{"formula": "HfSiO4", "sg": "I41/amd", "case": "P on Si's site next to Ti on Hf's site, charge -1, spin 1, about Cs symmetry, nucleus: Ti with 7 O at 2.13 to 2.46 Å, part of the defect and with the most spin", "xc": "HSE06", "remark": "transition-metal guests' couplings missed their lab check; the orbital term is left out, and may be large", "dipolar hyperfine constant T for ⁴⁷Ti (A∥ = a_iso + 2T) [MHz]": -5.68}